Simulation summary

rock-salt RbH (Fm$\bar{3}$m) ((001) biaxial strain, ε$_∥$ = +1.5%, ε$_⊥$ = 0) was studied in vdW-DF-cx (remark: without LO-TO splitting), where its maximum zone-center phonon frequency (no LO-TO splitting) equals 437 cm-1. Within MACE-MPA-0 (machine-learned potential), AlBN$_2$ (P3m1) is found to have a heat of formation of -0.97 eV atom⁻¹.